First-principles data

r²SCAN run on monoclinic K2CrF8 (C2/m, #12) finished: hole effective mass along b = 13 mₑ, hole effective mass along c = 37 mₑ
r2SCAN+rVV10 run on PaOBr (P2/m) finished: m_h* along a = 7.4 mₑ, hole effective mass along b = 12 mₑ
r²SCAN run on Cs3BiF7 (Cm) finished: m_h* along a = 6.0 mₑ, hole effective mass along b = 28 mₑ
r2SCAN+rVV10 run on hexagonal Ba3Sr2Sb3 (P6_3/mcm, #193) finished: valence-band hole effective mass within the ab plane = 1.9 mₑ, hole effective mass along c = 5.8 mₑ
r²SCAN run on Ra2AmTaO6 (R-3) finished: valence-band hole effective mass within the ab plane = 3.2 mₑ, hole effective mass along c = 3.0 mₑ
r2SCAN+U run on tetragonal K2NaNiF6 (I4/mmm, #139) finished: valence-band hole effective mass within the ab plane = 13 mₑ, hole effective mass along c = 4.9 mₑ
r²SCAN run on monoclinic Na2UPuN4 (P2/m, #10) finished: hole mass 17° off the c-axis = 2.4 mₑ, hole effective mass along b = 3.6 mₑ, hole effective mass m_h* at 17° from the (100) normal = 6.9 mₑ
r2SCAN+U run on triclinic CrV2O6 (P-1, #2) finished: effective hole mass 5° away from the [11−1] direction = 2.7 mₑ, effective hole mass 15° away from the [1−1−1] direction = 9.1 mₑ, effective hole mass 24° away from the [1−11] direction = 42 mₑ
r2SCAN+U+rVV10 run on triclinic Co(CO3)(O2) (P1, #1) finished: hole effective mass along b = 1.7 mₑ, m_h at 2° to [100] = 5.0 mₑ, valence-band hole effective mass at an angle of 2° to the reciprocal axis c* = 45 mₑ
r2SCAN+U+rVV10 run on orthorhombic Tl2NiI2Cl2 (Fmmm, #69) finished: hole effective mass along c = 0.27 mₑ, m_h* along a = 0.58 mₑ, hole effective mass along b = 4.5 mₑ
r2SCAN+U run on monoclinic SmVO3 (P2_1/c, #14) finished: hole effective mass along c = 3.9 mₑ, hole effective mass along b = 13 mₑ, m_h* along a = 40 mₑ